Crystal	Symmetry	System	Method	Remark	Surface energy per unit area [J m⁻²]	experiment
GeLa$_{3}$N	P4/mbm	(100) facet, 10.5-Å-thick slab	rev-vdW-DF2	doubtful: it includes the strain energy of another functional's geometry	0.88	-
CN$_{3}$Ti$_{2}$V$_{2}$	R$\bar{3}$m	(11$\bar{2}$0) facet, 5.9-Å-thick slab	DFT-LDA	doubtful: it includes the strain energy of another functional's geometry	3.04	-
face-centered cubic Pd	-	(111) facet, 13.4-Å-thick slab	DFT-LDA	doubtful: it includes the strain energy of another functional's geometry	1.90	Pd (fcc, Fm-3m): mean surface energy 2.1 J/m²
IrPdSi$_{2}$	Pmc2$_{1}$	(010) facet, 18.2-Å-thick slab	r²SCAN	-	1.96	-
ThCl4	I41/a	(101) surface, 11.5 Å film	OFR2	doubtful: it includes the strain energy of another functional's geometry	0.16	-
In3Ga2As4Sb	Cm	(010) surface, 8.5 Å film	GGA-PBEsol	-	0.54	-
Mo$_{2}$PtTi$_{3}$	P4/mmm	(110) facet, 6.7-Å-thick slab	BEEF-vdW	doubtful: it includes the strain energy of another functional's geometry	2.21	-
ordered In$_{0.5}$Ga$_{0.5}$As	P$\bar{4}$m2	(100) facet, 14.5-Å-thick slab	r²SCAN	-	0.61	-
Sn3BiTe4	R-3m	(10-10) surface, 4.0 Å film	HSE	doubtful: it includes the strain energy of another functional's geometry	0.24	-
Ag$_{4}$O$_{5}$Te	I4/m	(100) facet, 12.4-Å-thick slab	GAM	doubtful: it includes the strain energy of another functional's geometry	0.80	-
YbGa	Pm-3m	(110) surface, 10.0 Å film	MS-PBEl	doubtful: it includes the strain energy of another functional's geometry	0.79	-
BaCuGeSr	R3m	(11$\bar{2}$0) facet, 8.6-Å-thick slab	r2SCAN+rVV10	-	0.69	-
FeHfMgSc	P4mm	(110) facet, 4.3-Å-thick slab	PET-OMat-S (machine-learned potential)	-	1.16	-
Au$_{2}$CuSc$_{3}$Zn$_{3}$	P$\bar{6}$2m	(10$\bar{1}$0) facet, 18.2-Å-thick slab	DFT-LDA	doubtful: it includes the strain energy of another functional's geometry	1.75	-
Pt$_{6}$Rh$_{2}$Ru	C2/m	(001) facet, 7.8-Å-thick slab	HSE	doubtful: it includes the strain energy of another functional's geometry	2.42	-
CaCuSb	P6$_{3}$/mmc	(11$\bar{2}$0) facet, 8.8-Å-thick slab	r2SCAN+SOC	-	0.93	-